Q: What does r2SCAN+SOC give for a (110) slab of La2AsTe [P4/mmm] (thickness t = 15.6 Å)?
A: The surface formation energy is 0.49 J m-2.

Task: estimate the GGA-PBEsol result for Cs2AgPbBr5Cl [I4mm].
Answer: ΔH_f -1.26 eV per atom

Q: What does r2SCAN+D3(BJ)+SOC give for Cd2Hg3S2Te3 [R3m] (remark: doubtful: it includes the strain energy of another functional's geometry)?
A: The ΔH_f is -0.38 eV per atom.

Task: estimate the r²SCAN result for LuVO3 perovskite.
Answer: magnetization M 0.40 μ_B/atom

Q: What does HSE give for Tl2Ga2S3Te [Pm] (remark: doubtful: it relaxed to a cell whose proportions differ from the given one's by over 8%)?
A: The volume is 27.4 Å3/atom.

Task: estimate the r²SCAN result for CsKTaBr4I2 [I-4m2].
Answer: volume 37.1 Å3/atom

Task: estimate the r2SCAN+rVV10 result for Cu substituting for Ni in NbNi3Se4 [P-43m] (1 in 12).
Answer: substitution energy E_sub -0.11 eV

Task: estimate the r²SCAN result for a (11-20) slab of Sr2Ag2PBi [P3m1] (thickness t = 4.6 Å).
Answer: E_vac − E_CBM 2.48 eV

Task: estimate the r2SCAN+SOC result for a (100) slab of SrMg2AuGa [I4mm] (thickness t = 4.4 Å).
Answer: electron work function 2.77 eV

Task: estimate the optB88-vdW result for a (010) slab of Mg3HfTi2N6 [C2/m] (thickness t = 9.2 Å).
Answer: VBM depth below vacuum 4.43 eV

Q: What does SevenNet-0 (machine-learned potential) give for Hf3RhCo2Al3 [P-62m]?
A: The volume is 16.1 Å3/atom.

Q: What does GGA-PBEsol give for the neutral V_Te defect in a sheet of ordered InTe0.5S0.5 (calculated in a cell of 36 atoms) (remark: doubtful)?
A: The E_vac − E_CBM is 4.90 eV.

Task: estimate the GGA-PBEsol result for the N_S defect in TaSnS2Se2 [P-3m1] (sublattice concentration 1/8) (remark: doubtful: it includes the strain energy of another functional's geometry).
Answer: substitution energy E_sub 1.97 eV

Task: estimate the r²SCAN result for a neutral Cu vacancy in Au4Cu [C2/m] (30-atom cell).
Answer: electronic density of states near the Fermi level (within about 0.4 eV) 0.276 states/eV per atom

Task: estimate the vdW-DF3-opt1 result for a neutral H interstitial in Pt2S2SeTe [P3m1] (36-atom cell).
Answer: electronic density of states near the Fermi level (within about 0.4 eV) 0.270 states/eV per atom

Task: estimate the MVS result for a (010) slab of BaPtAuBiSb [P21/m] (thickness t = 9.6 Å).
Answer: electronic density of states near the Fermi level (within about 0.2 eV) 0.356 states/eV per atom